DFT results

crystal  case  theory  remark  adsorption energy relative to that on the clean surface (positive = destabilized) [eV]
O-precovered Ru(0001) (10.1 O per nm²) with adsorbed Ru(CO)$_4$  A = 1.59 nm²  RPBE//rev-vdW-DF2  the same calculation in rev-vdW-DF2 missed its lab check on clean surfaces; a ligand is bound by another atom than usual; an adsorbed state may be short-lived; it may split as it lands; the clean surface's cell may differ in width  1.50
RhCl(PF3)2 adsorbed on Rh(211) already carrying 4.5 Si adatoms per square nanometre  slab area 1.78 × 10⁻¹⁴ cm² per cell  optB88-vdW//rev-vdW-DF2  the same calculation in rev-vdW-DF2 missed its lab check on clean surfaces; a bond is so stretched that an adsorbate may be little more than its pieces; it may split as it lands; an adsorbed state may be short-lived  0.04
SiH$_2$I on the Si-terminated IrSi(011) surface (axes b < a < c) with a precoverage of 8.9 Cl per nm²  A = 1.57 nm²  optB88-vdW//rev-vdW-DF2  the same calculation in rev-vdW-DF2 missed its lab check on clean surfaces; an adsorbed state may be short-lived  0.45
Al(CH$_3$)$_2$Cl on Al/Sc-terminated Al$_3$Sc(111) in the presence of preadsorbed bromine (7.7 × 10¹⁴ atoms/cm²)  A = 1.16 nm²  r²SCAN+rVV10//rev-vdW-DF2  the same calculation in rev-vdW-DF2 missed its lab check on clean surfaces; an adsorbed state may be short-lived; it binds differently on the clean surface  0.96
SiHCl$_3$ adsorbed on Si-terminated MnP-type RhSi(011) (axes b < a < c) precovered with 10.1 F per nm²  A = 1.58 nm²  RPBE//rev-vdW-DF2  the same calculation in rev-vdW-DF2 missed its lab check on clean surfaces; the surface itself rearranges; the layer rearranges into a lower form than its reference; may include a further rebuilding of the surface; it binds differently on the clean surface  0.42
Mo(acac)3 adsorbed on Al-precovered Mo(110) (14.3 Al/nm²)  1.75 nm² cell, acac: acetylacetonate  RPBE//rev-vdW-DF2  the same calculation in rev-vdW-DF2 missed its lab check on clean surfaces; it binds differently on the clean surface  2.53
SiH$_2$CH$_3$ on the Si-terminated (112) surface of tetragonal WSi$_2$ bearing 4.0 N(CH$_3$)$_2$ species per nm²  A = 1.24 nm²  RPBE//rev-vdW-DF2  the same calculation in rev-vdW-DF2 missed its lab check on clean surfaces; an adsorbed state may be short-lived  1.12
Ni(dmap)2 adsorbed on Ni/Si-terminated NiSi(111) precovered with 3.9 I per nm²  1.54 nm² cell, dmap: 1-dimethylamino-2-propoxide  r²SCAN+rVV10//rev-vdW-DF2  the same calculation in rev-vdW-DF2 missed its lab check on clean surfaces; an adsorbed state may be short-lived  0.91
atomic I adsorbed on Si-terminated CoSi2(111) precovered with 0.7 iPr-dad per nm²  1.49 nm² cell, iPr-dad: 1,4-diisopropyl-1,4-diazabutadiene  rev-vdW-DF2  this method missed its lab check on clean surfaces; the clean surface's cell may differ in width  -0.08
NH$_2$NH on Cp-precovered Ir(111) (1.9 Cp/nm²)  A = 1.61 nm²  optB88-vdW//rev-vdW-DF2  the same calculation in rev-vdW-DF2 missed its lab check on clean surfaces; the layer has a lower arrangement that the search missed; the clean surface's cell may differ in width  0.44
TiI4 on I-precovered (6.6 nm⁻²) Al-terminated γ-TiAl(110)  slab area 1.37 × 10⁻¹⁴ cm² per cell  RPBE//rev-vdW-DF2  the same calculation in rev-vdW-DF2 missed its lab check on clean surfaces; the surface itself rearranges; may include the slab's own magnetism; may include a further rebuilding of the surface; it binds differently on the clean surface  0.43
SiH$_2$I$_2$ adsorbed on Ni-terminated δ-Ni$_2$Si(100) (axes b < a < c) precovered with 13.4 Si per nm²  A = 1.05 nm²  rev-vdW-DF2  this method missed its lab check on clean surfaces; an adsorbate has partly split; an adsorbed state may be short-lived; it may split as it lands; it binds differently on the clean surface  2.00
NbI$_5$ adsorbed on Si-terminated NbSi$_2$(10-12) precovered with 7.8 Cl per nm²  A = 1.53 nm²  optB88-vdW//rev-vdW-DF2  the same calculation in rev-vdW-DF2 missed its lab check on clean surfaces; the surface itself rearranges; the layer rearranges into a lower form than its reference; an adsorbed state may be short-lived; it may split as it lands; the layer has a lower arrangement that the search missed; it binds differently on the clean surface  2.47
atomic H adsorbed on Co/Si-terminated CoSi(100) precovered with 1.9 (EtCp) per nm²  A = 1.56 nm²  optB88-vdW//rev-vdW-DF2  the same calculation in rev-vdW-DF2 missed its lab check on clean surfaces; the clean surface's cell may differ in width  -0.04
adsorbed SiH$_3$Cl on the Si-terminated (111) surface of C54-phase TiSi$_2$ at a CH$_3$ precoverage of 10.3 nm⁻²  A = 1.36 nm²  rev-vdW-DF2  this method missed its lab check on clean surfaces; the surface itself rearranges; the layer rearranges into a lower form than its reference; a pose with a barely broken bond is lower; an adsorbed state may be short-lived; the layer has a lower arrangement that the search missed; may include a further rebuilding of the surface  0.00
adsorbed Al(CH$_3$)$_2$ on the Al-terminated RuAl(100) slab with a preadsorbed acac coverage of 2.5 nm⁻²  1.61 nm² cell, acac: acetylacetonate  rev-vdW-DF2  this method missed its lab check on clean surfaces; the clean surface's cell may differ in width  -0.28
Cu(Me-amd) adsorbed on Al-terminated θ-CuAl2(001) precovered with 6.2 C2H5 per nm²  1.46 nm² cell, Me-amd: N,N'-dimethylacetamidinate  rev-vdW-DF2  this method missed its lab check on clean surfaces; the surface itself rearranges; the layer rearranges into a higher form than its reference, and a lower one may exist; an adsorbed state may be short-lived; the layer has a lower arrangement that the search missed  1.90
Ta(CH$_3$)$_3$Cl$_2$ on the CH$_3$-modified TaSi$_2$(10-12) slab (silicon termination, initial CH$_3$ surface density 6.5 per nm²)  A = 1.53 nm²  RPBE//rev-vdW-DF2  the same calculation in rev-vdW-DF2 missed its lab check on clean surfaces; the surface itself rearranges; it binds differently on the clean surface  -0.49
AlH(CH3)2 adsorbed on Al/Rh-terminated RhAl(110) precovered with 7.9 CH3 per nm²  1.01 nm² cell  RPBE//rev-vdW-DF2  the same calculation in rev-vdW-DF2 missed its lab check on clean surfaces; a bond is so stretched that an adsorbate may be little more than its pieces; it binds differently on the clean surface  1.78
Al(CH$_3$)$_2$ adsorbed on Al/Ni-terminated NiAl(110) precovered with 1.2 iPr-dad per nm²  1.64 nm² cell, iPr-dad: 1,4-diisopropyl-1,4-diazabutadiene  rev-vdW-DF2  this method missed its lab check on clean surfaces; the clean surface's cell may differ in width  -0.11
MoBr4 adsorbed on Si-terminated Mo3Si(110) precovered with 17.7 Si per nm²  1.35 nm² cell  optB88-vdW//rev-vdW-DF2  the same calculation in rev-vdW-DF2 missed its lab check on clean surfaces; the surface itself rearranges; it may split as it lands; the search may have missed a lower arrangement of the layer  0.73